Calculated properties

HSE06 run on Co2Ni3Ru3Ge2Si6 (space group P1) finished: computed energy band gap = 0.00 eV
BLYP run on (11-20) RuCu surface (space group P-6m2), film 7.8 angstroms in thickness finished: computed energy band gap = 0.00 eV
r2SCAN run on (0 1 0) SiGe2N4 surface (space group P21/m), film 7.6 angstroms in thickness finished: computed energy band gap = 1.32 eV
BEEF-vdW run on (1 0 0) Pt3Au2Cu4 surface (space group C2/m), film 12.0 angstroms in thickness finished: computed energy band gap = 0.00 eV